rock-salt barium monotelluride in Fm-3m, No. 225, (100) surface plane by r²SCAN+rVV10 → ionisation potential (IP) with the slab's exchange-correlation functional 4.59 eV, E_vac − E_CBM with the slab's XC functional 2.68 eV [observed: BaTe (cubic, Fm-3m): ionisation energy 4.8 eV (298 K, photoelectric threshold), electron affinity 1.43 eV (298 K)]
In5Th3Po2 in I4/mmm, No. 139 by r2SCAN → mean atomic volume 29.3 Å3/atom
ULiN2 in I41/amd, No. 141 by r2SCAN → net magnetization 0.00 μ_B/atom
Th2MnN3 in Immm, No. 71 by r2SCAN → largest local moment 2.39 μ_B, μ_0M 0.00 T, absolute value of the spin polarization at E_F 0.0 %, E(lowest non-FM order) − E(FM) -75 meV per magnetic atom
AlRu2Y2 in Cmmm, No. 65, (111) surface plane by r2SCAN → WF 4.23 eV
CsPt2P2 in I4/mmm by r2SCAN → ΔE_f -0.58 eV/atom
C15 Ni2Ca in Fd-3m, No. 227 by r2SCAN → mass density 5.80 g cm⁻³, formation energy ΔE_cp relative to the most competing phases -19 meV/atom, E_coh per atom 3.92 eV/atom, density of states at the Fermi energy 0.74 per eV per atom
K3VO4 in Pnma by HSE06 → calculated lowest direct bandgap 5.70 eV
TiHf2Se2S4 in R-3m, No. 166 by r2SCAN → mean atomic volume 23.7 Å3/atom
TaCoSr2O6 in Fm-3m, No. 225 by evGW0 → calculated band gap E_g 2.66 eV
HfSi3 in Cmmm, No. 65 by r2SCAN → mean atomic volume 16.1 Å3/atom
Si: the Si(001) surface with 2 Cl and 2 Ge added, structure a6615d by our DFT code (PBEsol) → E_rel (start = 0) -1.27 eV
ZrRu (B2) at ruthenium richness 0.3 by VASP (PBEsol) → avg. surface energy 2.01 J/m^2, proportion of {100} facets 24.2 %, work-function spread across facets 427 meV, average surface stress f 2.44 N/m
Bi2YO4Br in P4/mmm, No. 123 by r2SCAN → calculated band gap E_g 1.79 eV
solid solution of 10 mol% GaAs in GaSb, Zn-doped at a level of 10^18.85 cm⁻³, grown under hydrogen (10^−1 bar, 400 °C, anion share 0.7) and thermally annealed at 400 °C by VASP (PBEsol with hybrid band edges) → log10 p (cm^-3) 18.85, acceptor level above the valence band maximum 0.0118 eV, log10(compensating charge concentration [cm^-3]) 12.92, thermodynamic supersaturation -0.377 eV
Al2SrGeO6 in P21, No. 4 by r2SCAN → mass density 2.83 g cm⁻³, formation energy ΔE_cp relative to the most competing phases 70 meV/atom, E_coh per atom 5.83 eV/atom